Calculated properties

OH-terminated m-ZrO2(-111) (4.5 bridging OH nm⁻²), C atom (in C7H10NZr; bonded to H, 2 C and Zr; one of 5 alike) of the adsorbed product of the step O-Zr(C5H5)(NMe2)2* → O-Zr(C5H5)(NMeCH2)* + HNMe2 (earlier: ZrCp(NMe2)3 binds at O-H and loses NMe2 as HNMe2), coverage = 0.75/nm2 by PBEsol ΔSCF on r2SCAN+rVV10 geometries (remark: its lab check passed, but had no case like this; the product may have lower forms) -> E_B(C 1s) (adsorbate-free surface E_vac = 0, calibrated to one experimental line) 289.33 eV
OH-terminated anatase TiO2(001) (4.7 terminal OH nm⁻²), C atom (bonded to 2 H, C and Si) of intact adsorbed Si(nPr)(OMe)3, coverage = 0.78/nm2 by PBEsol ΔSCF on r2SCAN+rVV10 geometries (remark: its lab check passed, but had no case like this; the real surface's full reconstruction is left out) -> E_B(C 1s) (adsorbate-free surface E_vac = 0, calibrated to one experimental line) 289.53 eV
0.5 ML O(3-fold hollow)/Mo(110)-(2×1), C atom (in C9H24HfN3; bonded to 2 H, N and C; one of 3 alike) of reacted Hf(NEtMe)4 (split into C9H24HfN3 (on Mo and O) and C3H8N (on Mo)), coverage = 0.55/nm2 by r2SCAN ΔSCF on r2SCAN+rVV10 geometries (remark: its lab check passed, but had no case like this; other products may be lower; the hole is probably overscreened in this small cell; a charge-transfer final state, so the main line may lie higher) -> C 1s core-level binding energy relative to E_F (calibrated against one experimental peak) 285.94 eV
α-cristobalite SiO2(101) with 4.9 single silanols per nm², C atom (in C9H17N2O3Zr; bonded to H, O and 2 C; one of 2 alike) of the adsorbed product of the step O-Zr(C5H5)(NMe2)2* + O3 → O-Zr(NMe2)2(C5H5O3)* (earlier: ZrCp(NMe2)3 binds at O-H and loses NMe2 as HNMe2), coverage 0.61 per nm² by PBEsol ΔSCF on r2SCAN+rVV10 geometries (remark: its lab check passed, but had no case like this; the product may have lower forms) -> E_B(C 1s) (adsorbate-free surface E_vac = 0, calibrated to one experimental line) 292.35 eV
unpassivated silicon (100) in the p(2×2) tilted-dimer structure, C atom (in C2H6N; bonded to 3 H and N; one of 2 alike) of the adsorbed product of the step Ti(NMe2)4 → Ti(NMe2)3* + NMe2*, coverage = 0.85/nm2 by HSE06 ΔSCF on r2SCAN+rVV10 geometries (remark: its lab check passed, but had no case like this; the product may have lower forms) -> E_B(C 1s) (adsorbate-free surface E_vac = 0, calibrated to one experimental line) 290.52 eV
adsorbate-free Cu(110), C atom (in C2H5; bonded to 3 H and C) of the adsorbed product of the step ZnEt2 → ZnEt* + Et*, coverage = 0.93/nm2 by r2SCAN ΔSCF on r2SCAN+rVV10 geometries (remark: its lab check passed, but had no case like this; the product may have lower forms) -> C 1s core-level binding energy relative to E_F (calibrated against one experimental peak) 284.18 eV
bare TiSi2 (001) substrate (C54 phase), C atom (bonded to 2 F, and to 2 Si and 2 Ti of the surface) of intact adsorbed CF2, coverage = 0.64/nm2 by r2SCAN ΔSCF on r2SCAN+rVV10 geometries (remark: its lab check passed, but had no case like this; the thin slab distorts; the surface is metastable, as it has a lower form; at best metastable, as a reacted form is lower) -> C 1s core-level binding energy relative to E_F (calibrated against one experimental peak) 287.21 eV
a-HfO2 with OH coverage of 6.7 nm⁻², C atom (in C12H33HfN4; bonded to 2 H, N and C; C-N 1.48 Å, C-C 1.51 Å) of reacted Hf(NEtMe)4 (turned into C12H33HfN4 (with H from the slab, on O)), coverage = 0.42/nm2 by r2SCAN ΔSCF on r2SCAN+rVV10 geometries (remark: its lab check passed, but had no case like this; one small patch, and a learned potential made the glass; other products may be lower) -> E_B(C 1s) (adsorbate-free surface E_vac = 0, calibrated to one experimental line) 290.41 eV
hydroxylated (0001) slab of hexagonal La2O3 (OH coverage: 10.0 nm⁻²), C atom (bonded to H, N and C; one of 2 alike) of intact adsorbed pyridine, coverage = 0.83/nm2 by PBEsol ΔSCF on r2SCAN+rVV10 geometries (remark: its lab check passed, but had no case like this; one of several forms of this termination; the surface is metastable, as it has a lower form; a little less sure, as it converged slowly) -> E_B(C 1s) (adsorbate-free surface E_vac = 0, calibrated to one experimental line) 290.20 eV
bare, unpassivated (10-10) AlN, C atom (bonded to 3 H and C; 2.4 Å above the adsorbate-free surface's top heavy atom; one of 2 alike) of intact adsorbed AlEt3, coverage = 1.08/nm2 by r2SCAN ΔSCF on r2SCAN+rVV10 geometries (remark: its lab check passed, but had no case like this; partly dissociated, with a bond stretched by over 18%; at best metastable, as a reacted form is lower) -> E_B(C 1s) (adsorbate-free surface E_vac = 0, calibrated to one experimental line) 289.85 eV
adsorbate-free Rh(111), C atom (bonded to H, 2 C and Ru; C-C 1.41 to 1.43 Å, C-Ru 2.27 Å; one of 5 alike) of intact adsorbed RuCp2, coverage = 1.01/nm2 by r2SCAN ΔSCF on r2SCAN+rVV10 geometries (remark: its lab check passed, but had no case like this; partly dissociated, with a bond stretched by over 18%; at best metastable, as a reacted form is lower) -> C 1s core-level binding energy relative to E_F (calibrated against one experimental peak) 284.50 eV
Pt(111)-(2×2) with 0.25 ML of O in fcc sites, C atom (in C8H10O2Ru; bonded to O and Ru, and to Pt of the surface; one of 2 alike) of the adsorbed product of the step Ru(dmbd)(CO)3 → Ru(dmbd)(CO)2* + CO* (dmbd = 2,3-dimethylbutadiene), coverage = 0.94/nm2 by PBEsol ΔSCF on r2SCAN+rVV10 geometries (remark: its lab check passed, but had no case like this; the program warned about the relaxation's electronic state; the product may have lower forms) -> C 1s core-level binding energy relative to E_F (calibrated against one experimental peak) 285.72 eV
bare (010)-oriented β-Ga2O3 surface, C atom (in C4H12NSi; bonded to 3 H and Si; one of 2 alike) of reacted SiMe2(NMe2)2 (split into C4H12NSi (on Ga and O) and C2H6N (on Ga)), coverage = 0.73/nm2 by PBEsol ΔSCF on r2SCAN+rVV10 geometries (remark: its lab check passed, but had no case like this; the surface is metastable, as it has a lower form; other products may be lower) -> E_B(C 1s) (adsorbate-free surface E_vac = 0, calibrated to one experimental line) 290.45 eV
bare (0001)-oriented β-Si3N4 surface, C atom (in C6H14NSi; bonded to 3 H and C; one of 2 alike) of reacted SiH3(NiPr2) (split into C6H14NSi (on N and Si), H (on Si) and 2 × H (on N)), coverage = 0.67/nm2 by HSE06 ΔSCF on r2SCAN+rVV10 geometries (remark: its lab check passed, but had no case like this; the surface is metastable, as it has a lower form; other products may be lower) -> E_B(C 1s) (adsorbate-free surface E_vac = 0, calibrated to one experimental line) 290.03 eV
bare TiN(100), C atom (in C4H12HfN2; bonded to 3 H and N; C-N 1.46 Å; one of 3 alike) of the adsorbed product of the step Hf(NMe2)3* → Hf(NMe2)2* + NMe2* (earlier: Hf(NMe2)4 dissociates at its bond to NMe2), coverage 0.86 per nm² by r2SCAN ΔSCF on r2SCAN+rVV10 geometries (remark: its lab check passed, but had no case like this; the program warned about the relaxation's electronic state; the product may have lower forms) -> C 1s core-level binding energy relative to E_F (calibrated against one experimental peak) 286.43 eV
0.5 ML O(3-fold hollow)/W(110)-(2×1), C atom (in C2H5S; bonded to 2 H, C and S) of reacted EtSH (split into C2H5S (on W) and H (on W)), coverage = 0.88/nm2 by RPBE ΔSCF on r2SCAN+rVV10 geometries (remark: its lab check passed, but had no case like this; other products may be lower) -> C 1s core-level binding energy relative to E_F (calibrated against one experimental peak) 284.71 eV
adsorbate-free Co(0001), C atom (bonded to H, 2 C and Mo; C-C 1.40 to 1.42 Å, C-Mo 2.35 Å; one of 6 alike) of intact adsorbed Mo(C6H6)2, coverage = 1.19/nm2 by PBEsol ΔSCF on r2SCAN+rVV10 geometries (remark: its lab check passed, but had no case like this; partly dissociated, with a bond stretched by over 18%) -> C 1s core-level binding energy relative to E_F (calibrated against one experimental peak) 284.72 eV
hydroxyl-terminated wurtzite ZnO(0001) with bridging OH at a surface density of 5.6 nm⁻², C atom (in C5H15N2Sn; bonded to 3 H and Sn) of the adsorbed product of the step O-H* + SnMe(NMe2)3 → O-SnMe(NMe2)2* + HNMe2, coverage = 0.92/nm2 by PBEsol ΔSCF on r2SCAN+rVV10 geometries (remark: its lab check passed, but had no case like this; the slab has an unscreened polarization field; the slab's own field lowers the top's lines by roughly 0.2 eV against the substrate's; the product may have lower forms) -> E_B(C 1s) (adsorbate-free surface E_vac = 0, calibrated to one experimental line) 286.97 eV
bare, unpassivated (10-10) GaN, C atom (bonded to H and 2 C; C-C 1.39 Å) of intact adsorbed pyridine, coverage = 1.01/nm2 by PBEsol ΔSCF on r2SCAN+rVV10 geometries (remark: its lab check passed, but had no case like this; less sure, as electrons probably drifted into a level that the hole pulls down) -> E_B(C 1s) (adsorbate-free surface E_vac = 0, calibrated to one experimental line) 291.25 eV
clean c-TaN(100) with a distorted structure, C atom (bonded to 2 O, and to N and 2 Ta of the surface) of intact adsorbed CO2, coverage = 0.65/nm2 by PBEsol ΔSCF on r2SCAN+rVV10 geometries (remark: its lab check passed, but had no case like this; the thin slab distorts; the surface is metastable, as it has a lower form; the slab is probably too thin, so it may be 0.4 eV off; a bond of the surface opens) -> C 1s core-level binding energy relative to E_F (calibrated against one experimental peak) 287.07 eV
bare, unpassivated (110) GaAs, C atom (bonded to 3 H and Al; one of 2 alike) of intact adsorbed AlMe3, coverage = 0.74/nm2 by HSE06 ΔSCF on r2SCAN+rVV10 geometries (remark: its lab check passed, but had no case like this) -> E_B(C 1s) (adsorbate-free surface E_vac = 0, calibrated to one experimental line) 288.47 eV
bare diamond(100) with an (2×1) reconstruction of symmetric dimers, C atom (bonded to 3 H and C; C-C 1.49 Å) of intact adsorbed acetylacetone (enol), coverage = 0.99/nm2 by HSE06 ΔSCF on r2SCAN+rVV10 geometries (remark: at best metastable, as a reacted form is lower) -> E_B(C 1s) (adsorbate-free surface E_vac = 0, calibrated to one experimental line) 290.37 eV, ΔBE(C 1s) vs. the substrate peak -0.63 eV
hydroxylated bixbyite Y2O3(111), with 3.1 bridging OH per nm², C atom (in C5HF6O2; bonded to 3 F and C; one of 2 alike) of reacted hexafluoroacetylacetone (enol) (split into C5HF6O2 (on Y) and H (on O)), coverage 0.52 per nm² by r2SCAN ΔSCF on r2SCAN+rVV10 geometries (remark: its lab check passed, but had no case like this; other products may be lower; less sure, as electrons probably drifted into a level that the hole pulls down) -> E_B(C 1s) (adsorbate-free surface E_vac = 0, calibrated to one experimental line) 296.90 eV
bare amorphous Al2O3, C atom (bonded to 3 H and In; one of 2 alike) of intact adsorbed InMe3, coverage 0.90 per nm² by PBEsol ΔSCF on r2SCAN+rVV10 geometries (remark: its lab check passed, but had no case like this; one small patch, and a learned potential made the glass; partly dissociated, with a bond stretched by over 18%; at best metastable, as a reacted form is lower) -> E_B(C 1s) (adsorbate-free surface E_vac = 0, calibrated to one experimental line) 289.64 eV
bare NiSi (010) substrate (Pnma axes, b < a, c), C atom (bonded to H, N and C, and to Si of the surface) of intact adsorbed pyrrole, coverage = 0.89/nm2 by RPBE ΔSCF on r2SCAN+rVV10 geometries (remark: its lab check passed, but had no case like this; the thin slab distorts; the surface is metastable, as it has a lower form) -> C 1s core-level binding energy relative to E_F (calibrated against one experimental peak) 285.41 eV
bare, unpassivated (111) Cu2O, C atom (bonded to 3 C and Ru; one of 2 alike) of intact adsorbed Ru(EtCp)2, coverage = 0.81/nm2 by PBEsol ΔSCF on r2SCAN+rVV10 geometries (remark: its lab check passed, but had no case like this; another termination may be more stable; the surface is metastable, as it has a lower form; less sure, as electrons probably drifted into a level that the hole pulls down) -> E_B(C 1s) (adsorbate-free surface E_vac = 0, calibrated to one experimental line) 290.32 eV
bare Ir(111), C atom (in CH3; bonded to 3 H, and to Ir of the surface) of the adsorbed product of the step OMe* → O* + CH3* (earlier: OMe is adsorbed alone), coverage 0.98 per nm² by RPBE ΔSCF on r2SCAN+rVV10 geometries (remark: the product may have lower forms) -> C 1s core-level binding energy relative to E_F (calibrated against one experimental peak) 282.60 eV